Simulation summary

[PET-OMat-S (machine-learned potential)] LuGa3 in Pm-3m, +4.5% uniaxial strain along [111], other dimensions held: E_strain = 11.82 meV atom⁻¹, uniaxial stress σ (positive in tension) = 4.123 GPa
[CHGNet 0.3.0+D3(BJ) (machine-learned potential)] Cd2Zn3S3Te2 in R3m, -1% biaxial strain parallel to (11-20): E_strain = 0.626 meV atom⁻¹, ⟨σ∥⟩ (tension positive) = -0.464 GPa
[CHGNet 0.3.0 (machine-learned potential)] CaCu5-type lanthanum pentanickel in P6/mmm, +0.5% biaxial strain parallel to (0001): E_strain = 0.463 meV atom⁻¹, ⟨σ∥⟩ (tension positive) = 1.062 GPa
[optB88-vdW] tin silicide (SnSi7) in P-43m, (001) plane strained biaxially by +1%, remaining dimensions unchanged: E_strain = 2.461 meV atom⁻¹, ⟨σ∥⟩ (tension positive) = 1.738 GPa
[PET-OMat-S+D3(BJ) (machine-learned potential)] tungsten molybdenum sulfide (WMo3S8) in P-6m2, -1.5% uniaxial deformation along [11-20]: E_strain = 2.781 meV atom⁻¹, uniaxial stress σ (positive in tension) = -3.367 GPa
[PBE+D3(BJ)] rhombohedral tungsten disulphide, [1-100]–[0001] shear strain: +2.4%: E_strain = 0.775 meV atom⁻¹, τ = 0.615 GPa
[WC] zinc-blende ZnO, (110) plane strained biaxially by -4.5%, remaining dimensions unchanged: E_strain = 53.40 meV atom⁻¹, ⟨σ∥⟩ (tension positive) = -17.22 GPa
[GFN1-xTB (tight binding)] GeSi5C6 in P3m1, -1.5% biaxial strain parallel to (0001): E_strain = 7.869 meV atom⁻¹, ⟨σ∥⟩ (tension positive) = -7.511 GPa
[PET-OMat-S (machine-learned potential)] Na2FeO4 in Cmcm, -2.4% biaxial strain in the (001) plane, other dimensions held: E_strain = 4.385 meV atom⁻¹, ⟨σ∥⟩ (tension positive) = -2.122 GPa
[DFT-PBEsol] Ge2BiSbTe5 in Cm, -2.25% biaxial strain parallel to (001): E_strain = 10.68 meV atom⁻¹, ⟨σ∥⟩ (tension positive) = -2.524 GPa
[r2SCAN+rVV10] aluminum antimonide in F-43m, +0.8% uniaxial deformation along [110]: E_strain = 0.484 meV atom⁻¹, uniaxial stress σ (positive in tension) = 0.667 GPa
[DFT-PBEsol] GeSi3O8 in P3, -1.2% biaxial strain parallel to (0001): E_strain = 1.283 meV atom⁻¹, ⟨σ∥⟩ (tension positive) = -0.751 GPa
[rigid-ion Morse (force field)] ZnSnO3 in C2/m, +1.6% biaxial strain in the (100) plane: E_strain = 4.188 meV atom⁻¹, ⟨σ∥⟩ (tension positive) = 3.439 GPa
[EAM (force field)] TaWCo6 intermetallic in P-6m2, -3.6% biaxial strain parallel to (11-20): E_strain = 1.401 meV atom⁻¹, ⟨σ∥⟩ (tension positive) = -3.347 GPa
[EAM (force field)] B2 NiAl in Pm-3m, +1% uniaxial strain along [111]: E_strain = 0.639 meV atom⁻¹, uniaxial stress σ (positive in tension) = 1.505 GPa
[DFT-PBEsol] AlGa2SbAs2 in P3m1, +2% biaxial strain parallel to (10-10): E_strain = 7.141 meV atom⁻¹, ⟨σ∥⟩ (tension positive) = 2.390 GPa